Germanium at the antimony position (GeSb) in cuprostibite (dicopper antimonide) (1/8 substitution) was studied in LDA, where its electronic DOS in a window of about ±0.4 eV centered on the Fermi energy equals 0.300 states/eV per atom.
WIrO4(100) surface (P-421m) (9.2 Å slab) was studied in PBE, where its ionization potential (IP) equals 5.26 eV.
Within PBEsol, Li4AlTaO6 (Amm2) is found to have a hole effective mass (harmonic mean over directions) of 1.971 m₀, a GH of 46.07 GPa and a VRH-averaged elastic modulus E of 117.5 GPa.
Within MACE-MPA-0 (machine-learned potential), a neutral missing aluminum atom (VAl) (site 1 of 2) in Y2Al3N5 (R-3m) (40-atom simulation cell, with respect to the elemental phases) is found to have an E_f of 5.71 eV.
The (100) surface of ZrSiO4 (I-4m2) (7.4 Å film) was studied in RPBE, where its computed minimum direct band gap equals 3.506 eV.
Within PBEsol+D3(BJ), the neutral sulfur self-interstitial (S_{i}) in CuBiSCl2 (Cmcm) (30-atom simulation cell, with respect to the elemental phases) (remark: doubtful: it includes the strain energy of another functional's geometry) is found to have an E_f of 0.44 eV.
Within PBEsol, MoPb2(0001) surface (P6222) (12.6 Å slab) is found to have a mean distance to the closest neighbouring atom of 2.851 Å, a slab thickness between the outermost nuclei of 10.52 Å and a shortest interatomic contact of 2.702 Å.
A 2D slab of Hf3S3TeSe2 was studied in PBE, where its electron affinity (EA) equals 4.85 eV.
Gallium at the cadmium position (GaCd) in cadmium metastannate (R32) (1/6 substitution) was studied in PBEsol, where its substitution energy equals -0.90 eV.
LaBiFe2O6 (R3) was studied in PET-OMat-S (machine-learned potential), where its GH equals 62.49 GPa, its VRH-averaged elastic modulus E equals 159.7 GPa, its single-crystal elastic constant C11 equals 247.1 GPa, its single-crystal elastic constant C12 equals 116.2 GPa, its single-crystal elastic constant C13 equals 61.92 GPa and its single-crystal elastic constant C33 equals 155.6 GPa.
The (110) surface of TiW4 (C2/m) (8.4 Å film) was studied in PBEsol, where its specific surface energy equals 3.71 J m-2.
Within EAM (force field), TaW(010) surface (Cmmm) (4.6 Å slab) is found to have a specific surface energy of 2.25 J m-2.
PtPdGe2 (Pmn21) was studied in MACE-MPA-0 (machine-learned potential), where its atomic volume equals 16.6 A^3/atom.
BAlN2(100) surface (Pmn21) (12.7 Å slab) was studied in PET-MAD-S 1.6 (machine-learned potential), where its specific surface energy equals 0.83 J m-2.
Within HSE06, the (11-20) surface of Al5P3As2 (R3m) (7.9 Å film) is found to have a computed band-gap energy of 1.94 eV.
silicon diselenide (I-42d) was studied in PBE, where its unit cell dimension a equals 5.979 Å, its c equals 9.211 Å, its ρ equals 3.752 g/cm³, its mean distance to the closest neighbouring atom equals 2.312 Å and its shortest interatomic contact equals 2.312 Å. When SiSe2 (phase not stated) is measured, the density is 3.665 g/cm³.
GeSiO4 (Cmmm) was studied in rigid-ion Morse (force field), where its GH equals 150.4 GPa, its VRH-averaged elastic modulus E equals 385.7 GPa, its Voigt-Reuss-Hill Poisson ratio ν_VRH equals 0.282, its aggregate compressional wave velocity VP equals 9.816 km/s, its polycrystalline transverse sound velocity equals 5.409 km/s and its θD from elastic constants equals 867.1 K.
TiSi2O6 (C222) was studied in PBE+U, where its computed largest Eg near the Fermi energy equals 4.440 eV and its computed energy separation between the highest filled and lowest empty states equals 4.440 eV.
A neutral missing germanium atom (VGe) in Si2CGe (P-4m2) (supercell of 32 atoms) was studied in PBE, where its electronic DOS in a window of about ±0.4 eV centered on the Fermi energy equals 0.159 states/eV per atom.
A sheet of BaSnPCl (R3m) (1 layer) was studied in optB88-vdW (remark: doubtful), where its ionization potential (IP) equals 4.93 eV.
Within PBE, TiTa2Si6 (C222) is found to have a bulk modulus B0 of 172 GPa.
Within HSE06, Ga4AlP5(11-20) surface (R3m) (7.7 Å slab) is found to have an ionization potential (IP) of 5.88 eV.
Sb substituting for Si (site 2 of 6) in SiGe (P3m1) (1 in 18) was studied in PBEsol, where its computed largest Eg near the Fermi energy equals 0.327 eV and its computed energy separation between the highest filled and lowest empty states equals 0.000 eV. In experiments on Si0.5Ge0.5 (alloy, amorphous), the optical gap is 1.43 eV (film, hydrogenated a-Si,Ge:H, about 50 at.% Ge, magnetron sputtered, Tauc plot).
BaLa2ZrO6 (P21/c) was studied in HSE06@PBE, where its computed minimum direct band gap equals 4.029 eV.